According to HSE, the (010) F4K2OTe surface [Cmcm, no. 63] (top layer K, then TeF4, from the bulk band edges) has an ionization energy of 6.54 eV.